Simulation summary

vacuum-separated HfO2 (100) slab containing 7 cation planes and constructed from the non-centrosymmetric orthorhombic structure (space group Pca2_1), polar axis c, bare by HSE06 on r2SCAN+rVV10 geometries (remark: not checked against measurements) => surface energy σ (mean of both faces) 1.53 J/m², ΔE vs. bulk monoclinic (P21/c) 416.6 meV per cation, total energy of the corresponding bulk phase relative to the bulk m-phase (P21/c) 72.4 meV per cation, size of the vacuum-level shift from one face to the other 0.01 eV